Computed values

Calculations on the point defect Mn_Cu in Ba2MgCu2 in P4/mbm (x_Mn = 25%) with LDA yield a density of states within about 0.4 eV of the Fermi level of 0.925 states/eV per atom, a spin polarisation near the Fermi level of -23.82 %, a net spin moment of the cell of 3.91 μB and a largest spin moment on one atom of 3.793 μB. With HSE06, we obtain for Hf2Nb2CN2 in Imm2 a density of states within about 0.4 eV of the Fermi level of 0.309 states/eV per atom. With SevenNet-0 (machine-learned potential), we obtain for the point defect Be_Fe (next to 4 Al and 4 Fe) in D03-ordered triiron aluminide (1-in-24 replacement) a substitution energy of 0.34 eV. With PBEsol+D3(BJ), we obtain for ordered CdS0.25Se0.75 in Amm2 (remark: doubtful: it includes the strain energy of another functional's geometry) a formation energy of -0.50 eV per atom.